Calculated properties

Q: What does r2SCAN+SOC give for Mo₃VS₈ (space group Cmcm, orthorhombic) (remark: doubtful: it includes the strain energy of another functional's geometry)?
A: The heat of formation is -1.0 eV atom⁻¹.